DFT results

r2SCAN predicts that SiC (space group F-43m) (under equibiaxial tensile strain in the (100) plane, relaxed along the normal) has a distance between the Si-C neighbours that the load stretches most (at 10% biaxial strain) of 1.973 Å, a distance between the Si-C neighbours that the load stretches most (at 12% biaxial strain) of 1.991 Å, a distance between the Si-C neighbours that the load stretches most (at 14% biaxial strain) of 2.010 Å, a distance between the Si-C neighbours that the load stretches most (at 16% biaxial strain) of 2.030 Å, a distance between the Si-C neighbours that the load stretches most (at 18% biaxial strain) of 2.051 Å and a distance between the Si-C neighbours that the load stretches most (at 20% biaxial strain) of 2.070 Å.